DFT results

Formula; Symmetry; Case; Functional; Result
GeTaTe4; Cmc2_1; -; r2SCAN+rVV10; D(E_F) 0.49 per eV per atom
ScIrPtSn; F-43m; -; DFT-r2SCAN; formation energy per atom -0.75 eV/atom
Ir2TaAl; P4/mmm; 193Ir Mössbauer effect; DFT-r2SCAN; Ir isomer shift relative to Ir metal 0.42 mm/s
C4H12CoO9; Cc; -; r2SCAN+U+rVV10; "Bader partial charge averaged over Co sites 1.49 e; Bader partial charge averaged over H sites 0.55 e; Bader partial charge averaged over C sites 0.83 e; Bader partial charge averaged over O sites -1.27 e"
ZrTaCu2Ge4; P4mm; -; DFT-r2SCAN; mean interband ε″ (800–2500 nm) 31
NbVIrPt; Pmmm; -; DFT-r2SCAN; "color coordinate L* 82; a* -2; CIELAB b* 2; chroma C* 3"
YAu2Ge; Cmcm; -; DFT-r2SCAN; worst-axis resistivity scaling figure of merit ρ_0 × λ 31.1 ×10⁻¹⁶ Ω m²
Ba2Sr6RhIn; Fm-3m; -; DFT-r2SCAN; formation energy per atom -0.15 eV/atom